First-principles data

Q: What does DD-PBE0 give for interstitial H in amorphous In-Hf oxide (In:Hf = 5:1) (remark: a learned potential made the glass; not checked against measurements; some of its traps are shallow in r2SCAN, and may ionise in a larger cell)?
A: The std. dev. across sites of the relative energy of OH with two neighboring trapped electrons vs. the hydride (charge -1) is 0.40 eV.

Q: What does HSE06 (relaxed in HSE06) give for interstitial H in amorphous Sn-Zn oxide (Sn:Zn = 1:2) (remark: a learned potential made the glass; not checked against measurements; some of its traps are shallow in r2SCAN, and may ionise in a larger cell)?
A: The std. dev. across sites of the relative energy of OH with two neighboring trapped electrons vs. the hydride (charge -1) is 0.32 eV.